[PBEsol] L12 Pd3Sn (Pm-3m), molybdenum on the palladium site, 1 in 24 (remark: doubtful): substitutional energy = 2.10 eV
[MACE-MPA-0 (machine-learned potential)] Heusler Co2MnGa, gold on the manganese site, 1 in 8: substitutional energy = 1.51 eV
[HSE06] Zr4RhGe (I422), niobium on the zirconium site, 1 in 16: substitutional energy = 0.55 eV
[r²SCAN+SOC] Zr3Ru4Ga (R-3m), indium on the gallium site, 1 in 4: substitutional energy = 0.45 eV
[PBEsol] Ba3CaRh2O9 (P-3m1), carbon on the oxygen site (next to 1 Rh), 1 in 18: substitutional energy = 5.50 eV
[MACE-MPA-0 (machine-learned potential)] Cu2HgSiS4 (Pmn21), Re substituting for Hg, 1 in 4: substitutional energy = 2.32 eV
[PBEsol] Fe5RhPt2 (I4/mmm), silver on the rhodium site, 1 in 4: substitutional energy = 0.95 eV
[r²SCAN+rVV10] In4Al3As2Sb5 (Cm), lead on the indium site (site 3 of 4), 1 in 12: substitutional energy = 1.19 eV
[HSE06] Mg3Cd2ZnS6 (P3m1), gallium on the zinc site, 1 in 4 (remark: doubtful: it includes the strain energy of another functional's geometry): substitutional energy = 1.52 eV
[HSE06] CaTaPd6 (P4/mmm), indium on the palladium site (next to 4 Ca and 8 Pd), 1 in 24: substitutional energy = 0.31 eV
[r2SCAN] YScRhNi (F-43m), zirconium on the scandium site, 1 in 8: substitutional energy = 0.32 eV
[LDA] Sc6Ge2PS3 (P-1), chlorine on the sulfur site (site 2 of 2), 1 in 9 (remark: doubtful: it includes the strain energy of another functional's geometry): substitutional energy = 0.97 eV